GGA-PBEsol run on BeMnN2 in P6_3/mmc finished: lattice parameter a = 2.641 Å, c = 9.307 Å, mass density = 5.433 g/cm3, average nearest-neighbor distance ⟨d_NN⟩ = 1.905 Å
GGA-PBE run on Pr4Ir7Ni3C4 in R-3m finished: lattice parameter a = 5.484 Å, c = 30.95 Å
PET-MAD-S 1.6 (machine-learned potential) run on ZrTaC2 in P4/mmm, -1.6% biaxial strain in the (001) plane finished: total energy per atom referenced to zero strain = 12.26 meV/atom, half-trace of the in-plane stress tensor (compression negative) = -10.61 GPa
r²SCAN run on SrFeOTe in Cmcm finished: total magnetic moment per atom = 0.96 μB per atom
GGA-PBE run on BaSrTi2O6 in P4/mmm, -1% uniaxial strain along [110] finished: theoretical E_gap = 1.78 eV; vs experimental value: Ba0.5Sr0.5TiO3 (alloy, Pm-3m): optical gap 3.2 eV (film, spin-coated at 8000 rpm on Si(100), annealed 850 C, reflectance Tauc plot)
vdW-DF-cx run on HfZr3O8 in Pmm2 (remark: doubtful) finished: harmonic mean of the directional hole effective masses = 1.559 m0
GGA-PBEsol run on Al7GaN4P4 in Pm, +1.5% shear strain between [010] and [001] finished: total energy per atom referenced to zero strain = 0.578 meV/atom, shear stress = 0.827 GPa
GGA-PBEsol run on Sn5S2Se3 in Immm, at 0.5 GPa finished: lattice parameter a = 4.133 Å, unit-cell edge length b = 5.852 Å, c = 20.64 Å, mass density = 5.953 g/cm3, average nearest-neighbor distance ⟨d_NN⟩ = 2.900 Å, mean bond length between the Sn site and its 6 nearest neighbours = 2.923 Å